1. amorphous InGaZnO₄ (a-InGaZnO₄), Zn atom (bonded to 4 O; 3.23 Å from the defect) at an O vacancy (charge 0; the missing O was bonded to 1 In, 1 Ga and 2 Zn; nearest metals Ga at 1.8 Å, In at 2.3 Å, Zn at 2.5 Å, Zn at 2.5 Å and Zn at 3.2 Å): HSE06 on r2SCAN geometries (remark: such values missed their lab check; a learned potential made the glass) C_Q (e²qQ/h) of ⁶⁷Zn -17.0 MHz